Calculated properties

Ta on the Al site ($\mathrm{Ta_{Al}}$) in In$_{3}$AlAs$_{4}$ (indium aluminum arsenide) in P$\bar{4}$3m (atomically ordered alloy) was studied in r²SCAN+rVV10, where its minimum Ta–As interatomic distance in charge state +1 equals 2.52 Å, its displacement of Ta from the lattice site in charge state +1 equals 0.01 Å, its minimum Ta–As interatomic distance in charge state 0 equals 2.54 Å and its displacement of Ta from the lattice site in charge state 0 equals 0.00 Å.

Ta on the Al site ($\mathrm{Ta_{Al}}$) in AlAs (aluminum arsenide) was studied in DFT-r2SCAN, where its minimum Ta–As interatomic distance in charge state +2 equals 2.49 Å, its displacement of Ta from the lattice site in charge state +2 equals 0.06 Å, its minimum Ta–As interatomic distance in charge state +1 equals 2.52 Å, its displacement of Ta from the lattice site in charge state +1 equals 0.06 Å, its minimum Ta–As interatomic distance in charge state 0 equals 2.53 Å and its displacement of Ta from the lattice site in charge state 0 equals 0.03 Å.